First-principles data

* Zr2Fe3Si in P63/mmc: DFT-r2SCAN mean Bader charge (Zr) 1.36 e, mean Bader charge (Fe) -0.58 e, mean Bader charge (Si) -1.00 e
* orthorhombic CsNa₂Sn₂Cl₇ (cesium sodium tin chloride) in Imm2, #44: r2SCAN+rVV10 mean Bader charge (Cs) 0.90 e, mean Bader charge (Na) 0.88 e, mean Bader charge (Sn) 1.32 e, mean Bader charge (Cl) -0.76 e
* Rb2Ag2NpTe4 in C2/m: r2SCAN+rVV10 mean Bader charge (Rb) 0.78 e, mean Bader charge (Ag) 0.09 e, mean Bader charge (Np) 1.71 e, mean Bader charge (Te) -0.86 e
* monoclinic K₄CePu₃O₁₂ (potassium cerium plutonium oxide) in C2/m, #12: r2SCAN+U mean Bader charge (K) 0.85 e, mean Bader charge (Ce) 2.40 e, mean Bader charge (Pu) 2.65 e, mean Bader charge (O) -1.15 e
* Ta2Be17 in R-3m: DFT-r2SCAN mean Bader charge (Ta) 0.61 e
* W2FeNi6 in C2/m: DFT-r2SCAN mean Bader charge (W) 0.67 e, mean Bader charge (Fe) 0.08 e, mean Bader charge (Ni) -0.24 e
* Gd3ReO7 in Cmcm: DFT-r2SCAN mean Bader charge (Gd) 2.18 e, mean Bader charge (Re) 2.57 e, mean Bader charge (O) -1.30 e
* monoclinic Na₈P₂S in C2/m, #12: DFT-r2SCAN mean Bader charge (Na) 0.79 e, mean Bader charge (P) -2.29 e, mean Bader charge (S) -1.72 e
* monoclinic CsIn₂I₃ (cesium indium iodide) in C2/c, #15: r2SCAN+rVV10 mean Bader charge (Cs) 0.80 e, mean Bader charge (In) 0.63 e, mean Bader charge (I) -0.69 e
* orthorhombic Ba₅Nb₂O₁₀ (barium niobium oxide) in Cmc2₁, #36: DFT-r2SCAN mean Bader charge (Ba) 1.57 e, mean Bader charge (Nb) 2.77 e, mean Bader charge (O) -1.34 e
* C9H20Cl4N4O2Si in P21: r2SCAN+rVV10 mean Bader charge (N) -0.85 e, mean Bader charge (H) 0.09 e, mean Bader charge (Si) 3.08 e, mean Bader charge (C) 0.31 e, mean Bader charge (O) -1.39 e, mean Bader charge (Cl) -0.34 e
* trigonal Cs-K-Sn-Bi compound CsKSn₂Bi₂ in P3m1, #156: r2SCAN+rVV10 mean Bader charge (Cs) 0.68 e, mean Bader charge (K) 0.75 e, mean Bader charge (Sn) -0.11 e, mean Bader charge (Bi) -0.60 e
* orthorhombic Sc-Zn-Al compound Sc₃ZnAl in Cmcm, #63: DFT-r2SCAN mean Bader charge (Sc) 1.13 e, mean Bader charge (Zn) -1.38 e, mean Bader charge (Al) -1.74 e
* Sc3Bi2Se in C2/m: r2SCAN+rVV10 mean Bader charge (Sc) 1.56 e, mean Bader charge (Bi) -1.57 e, mean Bader charge (Se) -1.54 e
* monoclinic Zn₂(O₂)F₄ in Cm, #8: r2SCAN+rVV10 mean Bader charge (Zn) 1.51 e, mean Bader charge (O) 0.00 e, mean Bader charge (F) -0.75 e
* orthorhombic La-Ru-Sn compound La₂RuSn₄ in Amm2, #38: DFT-r2SCAN mean Bader charge (La) 1.43 e, mean Bader charge (Ru) -1.02 e, mean Bader charge (Sn) -0.46 e
* tetragonal Zr-Ti-Pt compound Zr₂TiPt₉ in P4/mmm, #123: DFT-r2SCAN mean Bader charge (Zr) 1.96 e, mean Bader charge (Ti) 1.70 e, mean Bader charge (Pt) -0.62 e
* monoclinic Zr₄Nb₂Al₃C₃ (zirconium niobium aluminum carbide) in C2/c, #15: DFT-r2SCAN mean Bader charge (Zr) 1.56 e, mean Bader charge (Nb) 1.09 e, mean Bader charge (Al) -0.76 e, mean Bader charge (C) -2.05 e
* orthorhombic YTiS₃ (yttrium titanium sulfide) in Pnma, #62: DFT-r2SCAN mean Bader charge (Y) 2.04 e, mean Bader charge (Ti) 1.72 e, mean Bader charge (S) -1.25 e
* La5SbS4 in Immm: r2SCAN+rVV10 mean Bader charge (La) 1.58 e, mean Bader charge (Sb) -1.66 e, mean Bader charge (S) -1.56 e
* MgRh2P in Cmcm: DFT-r2SCAN mean Bader charge (Mg) 1.61 e, mean Bader charge (Rh) -0.72 e, mean Bader charge (P) -0.18 e
* Zr6RuRh5 in Cmmm: DFT-r2SCAN mean Bader charge (Zr) 1.57 e, mean Bader charge (Ru) -1.52 e, mean Bader charge (Rh) -1.58 e
* orthorhombic RhGa₂Ge (rhodium gallium germanide) in Cmcm, #63: DFT-r2SCAN mean Bader charge (Rh) -0.81 e, mean Bader charge (Ga) 0.25 e, mean Bader charge (Ge) 0.31 e
* tetragonal RhSb₂O₆ in P4₂/mnm, #136: DFT-r2SCAN mean Bader charge (Rh) 1.39 e, mean Bader charge (Sb) 2.83 e, mean Bader charge (O) -1.17 e
* orthorhombic SrZn₂GaGe (strontium zinc gallium germanide) in Imm2, #44: DFT-r2SCAN mean Bader charge (Sr) 1.37 e, mean Bader charge (Zn) -0.17 e, mean Bader charge (Ga) -0.09 e, mean Bader charge (Ge) -0.95 e
* monoclinic Mn-Fe-Ga compound Mn₅Fe₅Ga₂ in C2/m, #12: DFT-r2SCAN mean Bader charge (Mn) 0.26 e, mean Bader charge (Fe) -0.15 e, mean Bader charge (Ga) -0.26 e
* rhombohedral Ta-Nb-Co compound Ta₄Nb₃Co₆ in R3̄m, #166: DFT-r2SCAN mean Bader charge (Ta) 0.68 e, mean Bader charge (Nb) 0.62 e, mean Bader charge (Co) -0.77 e
* EuHf(PO4)2 in C2/m: DFT-r2SCAN mean Bader charge (Eu) 1.72 e, mean Bader charge (Hf) 2.83 e, mean Bader charge (P) 3.89 e, mean Bader charge (O) -1.54 e
* rhombohedral IrTe₂Br in R3m, #160: r2SCAN+rVV10 mean Bader charge (Ir) -0.38 e, mean Bader charge (Te) 0.36 e, mean Bader charge (Br) -0.35 e
* tetragonal TiFeAs (titanium iron arsenide) in P4/nmm, #129: DFT-r2SCAN mean Bader charge (Ti) 1.31 e, mean Bader charge (Fe) 0.18 e, mean Bader charge (As) -1.50 e
* monoclinic Sr₂LaNpP₄ (strontium lanthanum neptunium phosphide) in P2/m, #10: r2SCAN+rVV10 mean Bader charge (Sr) 1.43 e, mean Bader charge (La) 1.69 e, mean Bader charge (Np) 1.73 e, mean Bader charge (P) -1.57 e
* ErPS4 in I41/acd: DFT-r2SCAN mean Bader charge (Er) 2.02 e, mean Bader charge (P) 1.69 e, mean Bader charge (S) -0.93 e